Al3 Ga2 Zr1, thin (001)-oriented layer, roughly 12 angstroms thick, using the ordered phase's crystallographic axes, outermost aluminum atoms replaced by indium / r²SCAN / WF 4.01 eV
Mo1 N1 Ti1 (space group P4/nmm), (100) facet, t_film = 4.6 Å / r²SCAN / WF 3.58 eV